Crystal & Functional & Distance between the newly bonded Ti and O atoms in the first product [Å] & Mayer bond index for the Ti-O bond formed in the first product & Hirshfeld partial charge on the Ti atom of the first product [e] & r_H–C (new bond in product 2) [Å] & H–C Mayer bond order in the second product (new bond) \\
\hline
gas-phase protolysis Ti(CH3)2Cp2 + HCOOH → Ti(HCOO)(CH3)Cp2 + CH4 & ωB97X-D3(BJ) & 1.94 & 0.78 & 0.38 & 1.10 & 1.00 \\